Calculated properties

We ran HISS on interstitial hydrogen near the interface between amorphous La2O3 and the underlying amorphous HfO2 (d = 2.6 Å into a-HfO2 from interface 1, configuration 1 O at q = +1 and 1 Hf + 2 La at q = -1, EF − EV(a-La2O3) = 0, H2-molecule chemical potential) (remark: one site in one model; the H stays a proton, with its electrons on the stack's own atoms; a charge may be bound only by the small cell; not checked against measurements) and found that its formation energy, charge state 0 is 1.80 eV.
We ran DFT-r2SCAN on a Zn atom (bonded to 4 O and 1 H; to 4 O without the defect; 1.77 Å from the defect) at an O vacancy with one H 2.5 Å away (charge -1; as H on metal; the missing O was bonded to 1 Ga and 2 Zn; the metals nearest to the vacant site are Ga at 1.6 Å, Zn at 1.7 Å, Zn at 2.2 Å, Ga at 2.9 Å and Ga at 3.3 Å) in amorphous oxide of Ga and Zn in the atomic ratio 1:1 (remark: not checked against measurements; a learned potential made the glass; metals trap two of the electrons; without the cell's charged background, about 0.2 eV higher per unit of positive charge; with the core hole its sign may differ) and found that its Zn 1s binding energy shift in the initial-state approximation, relative to the Zn mean in the pristine film is 0.01 eV and its initial-state ΔBE(Zn 1s) vs. the same atom without the defect is -0.25 eV.
When a W atom (in Cl4W; bonded to 4 Cl, and to Si and Ni of the surface) of reacted WCl5 (split into Cl4W (on Ni and Si) and Cl (on Si)) on pristine NiSi(010) in the Pnma setting with b as the smallest lattice parameter (surface concentration Γ = 0.89 nm⁻²) is calculated with r2SCAN ΔSCF on r2SCAN+rVV10 geometries (remark: its lab check passed, but had no case like this; the thin slab distorts; the surface is metastable, as it has a lower form; its calibration, in a metal, may not carry over; other products may be lower; about the mean of a spin-split line; less sure for a transition metal in a compound), the W 4f7/2 binding energy (referenced to the Fermi level, calibrated to one measured line) is 31.98 eV.
We ran binary-encounter-Bethe (BEB) theory on G0W0 levels//ωB97X-D3(BJ) on gaseous N2 (name: nitrogen) (remark: not checked against measurements) and found that its electron-impact TICS at 20 eV is 0.339 Å², its electron-impact TICS at 30 eV is 1.29 Å², its electron-impact TICS at 50 eV is 2.26 Å², its electron-impact TICS at 70 eV is 2.61 Å², its electron-impact TICS at 100 eV is 2.72 Å² and its electron-impact TICS at 200 eV is 2.37 Å².
We ran optB86b-vdW on a parallel bilayer of GaSe sliding from AbbA BccB to AbbA CaaC stacking (under a vertical pressure of 1 GPa, sites lettered from the bottom, anions in capitals) (remark: not checked against measurements) and found that its a (constrained to the monolayer lattice constant aML) is 3.773 Å, its change in the electrostatic potential step (top vacuum minus bottom vacuum) is 66.0 mV, its switchable out-of-plane polarization P_2D (half the absolute change in dipole per area) is 0.292 pC/m, its C11 (2D, monolayer) is 73.6 N/m and its C12 (2D, monolayer) is 16.7 N/m.
When Ca on Y's site next to Zr on Y's site in cubic Y2O3 in Ia-3 (charge -1, spin 1/2, on the Y site with 6 O at a mean 2.28 Å and the Y site with 6 O at a mean 2.28 Å, about C1 symmetry, nucleus: Zr with 6 O at 2.14 to 2.29 Å, part of the defect and with the most spin) is calculated with r2SCAN on HSE06 geometries (remark: hardly checked against measurements for such a metal; the isotropic part lacks core polarization; in a test radical the isotropic part was over 25% off the all-electron value), the Zr-91 spin-dipolar hyperfine constant A_dip (A∥ = A_iso + 2A_dip) is -8.99 MHz.
We ran r2SCAN+rVV10 on the reaction Al* + F* + SiI4(g) → AlI* + SiFI3(g) at a top Al atom (originally bonded to 6 F) on 6-coordinate surface site on α-AlF3(01-12) (cell area 1.92 nm²) (remark: not checked against measurements) and found that its ΔE_rxn for the ligand-uptake step is -0.06 eV.
When a Ca(Zr)-Cl(O) pair in monoclinic ZrO2 in P2_1/c, #14 (charge -1, on the O site with 3 Zr at 2.05 to 2.16 Å, atom: Ca with 6 O at 2.21 to 2.44 Å and 1 Cl at 2.66 Å, part of the defect) is calculated with r2SCAN ΔSCF (remark: such values missed their lab check, which had only other elements), the Ca 2p binding energy minus that of calcium substituting for zirconium in charge state -2 is 0.50 eV, the initial-state term of ΔEB(Ca 2p) (reference: Ca on the Zr site, defect charge -2) is 0.55 eV and the final-state contribution to the Ca 2p core-level shift relative to Ca on the Zr site in charge state -2 is -0.05 eV.
We ran r2SCAN+rVV10 on the reaction C2H5* + H* → C2H6(g) (recombinative desorption) at two bonded surface atoms (Al-C2H5 and Sb-H) on AlSb (110) surface, otherwise clean (surface supercell of 1.61 nm²) and found that its transition-state Bader charge of the reacting Sb atom is -1.09 e, its transition-state Bader charge of the reacting Al atom is 1.94 e, its transition-state Bader charge of the reacting H atom is -0.29 e and its transition-state Bader charge of the reacting C atom is -0.54 e.
When one N2 molecule in x = 1.75 composition of a-SiOₓ modeled by Si40O70 is calculated with r2SCAN on r2SCAN+rVV10 geometries (remark: not checked against measurements; the glass is a bond-switching model), the solution energy E_sol at the lowest-energy site (gas-phase reference, negative = bound, median over 5 simulation cells) is -0.08 eV.
When H2(ads) → 2 H(ads) on Si-terminated tetragonal WSi2(112), N precoverage 9.6 nm⁻² (A = 1.24 nm²) is calculated with rev-vdW-DF2 (remark: this method missed its lab check on clean surfaces' barriers; the surface itself rearranges; the layer rearranges into a lower form than its reference; the layer has a lower arrangement that the search missed; counts from the reactant's rearranged layer; the top may be too high, as its layer is in a higher form than the reactant's; may include a further rebuilding of the surface), the intrinsic activation energy of the surface step, from the adsorbed reactant is 1.22 eV.
When the etch step (*O)2Si(OH)2 + H2O(g) → (*O)Si(OH)3 + *OH (H2O breaking the Si-O back bond; once the site has reacted with 1 H2O) on amorphous SiO2 with a surface concentration of 1.4 free –OH sites/nm² (Si site, reactant r(Si-O) = 1.61, 1.62, 1.63, 1.63 Å, rupture of the 1.63 Å bond, A_cell = 1.45 nm²) is calculated with RPBE//r2SCAN+rVV10 (remark: not checked against measurements; one patch of a glass that a learned potential made; one site of one small amorphous model; the surface is metastable, as it has a lower form), the reactant adsorption energy (negative if bound) is -0.16 eV, the relative energy of the product (separated reactants = 0) is 0.21 eV and the relative energy of the product at the best site found (separated reactants as zero) is -0.39 eV.
We ran DFT-HSE06 on a Hf(La)-V(O) pair in hexagonal La2O3 in P-3m1, #164 (charge -3, spin 1, on the O site with 4 La at a mean 2.39 Å, about Cs symmetry, nucleus: La with 7 O at 2.39 to 2.82 Å, 6.58 Å from the atom with the most spin) (remark: the ground state is unsure) and found that its atomic spin population (Voronoi partitioning) is -0.010 electrons, its site-projected net spin of p character (PAW sphere) is -0.001 electrons and its atomic d spin population ρd (PAW sphere) is -0.005 electrons.
We ran DFT-HSE06 on the Ag(Mg) defect in MgZn7Se8 in F-43m, #216 (alloy with an ordered atomic arrangement) and found that its nearest-neighbour Ag–Se distance, charge state +1 is 2.52 Å, its displacement of Ag from the lattice site in charge state +1 is 0.03 Å, its nearest-neighbour Ag–Se distance, charge state 0 is 2.55 Å, its displacement of Ag from the lattice site in charge state 0 is 0.02 Å, its nearest-neighbour Ag–Se distance, charge state -1 is 2.56 Å and its displacement of Ag from the lattice site in charge state -1 is 0.02 Å.
We ran RPBE on r2SCAN geometries on Sb diffusion by exchange with a vacancy in HfN in Fm-3m, #225 (substituting for N, as a complex with a vacant N site) (remark: not checked against measurements; activation energies built on it missed their lab check) and found that its migration barrier in all three dimensions is 2.93 eV and its highest transition-state energy among the impurity hops, referenced to the ground-state impurity–vacancy complex is 2.93 eV.
We ran DFT-r2SCAN on fcc Cu Σ3(112)[1-10] symmetrical tilt grain boundary with Ga solute (Cu substitutional site, 3.2 Å off the boundary plane, 1 solute/0.63 nm²) (remark: this method missed its lab check) and found that its dopant or impurity segregation energy, bulk Cu substitutional site as zero (negative if trapped) is -0.01 eV.